First-principles data

Compound & Case & Method & Remark & Band composition (share of the assigned motion) [%] \\
\hline
hydroxylated α-cristobalite SiO$_2$(101) (single silanols, 4.9 OH/nm²) & band of the Ru-N stretch of NH bonded to N and Ru (one mode per cell) at the reacting site after the step O-Ru(EtCp)* + N2H4 → O-Ru(NHNH2)* + EtCpH (earlier: Ru(EtCp)(dmpd) binds at O-H and loses dmpd as Hdmpd; dmpd = 2,4-dimethylpentadienyl), in-plane cell area of 1.6 nm² & r2SCAN+rVV10 & the product may have lower forms; less sure, as it couples to atoms that were held & 67 \\